formula	system	functional	remark	free energy of activation ΔG_act (25 °C, max. rise from reactants or any prior minimum) [kJ mol⁻¹]	log₁₀(k_TST/s⁻¹) per bond (25 °C, [etchant] = 1 M)
the aqueous cleavage of the Si-N bond of SiF3-NHSiH3 (a cluster model of silicon nitride) by H3PO4	no further explicit waters, etchant at 1 mol/L, associative path	ωB97M-V/C-PCM//B3LYP-D4	this method missed its lab check; ωB97M-V's Si-N barriers are far below those from measured etch rates	36.4	6.4
HF(aq) cleavage of Si-O in Si(CH2CH2CF3)(OH)2-OSiH3, a model cluster for a low-k film or a monolayer of silane	3 additional explicit water molecules, 1 M etchant, associative mechanism	ωB97M-V/C-PCM//B3LYP-D4	this method missed its lab check	71.2	0.3